DFT results

When electrons in irarsite (IrAsS) (space group P213) is calculated with HSE06+SOC, the highest power factor over relaxation time (with a coefficient of at least 100 microvolt per K, 300 K) is 2.9 ×10¹⁰ W/(m K² s).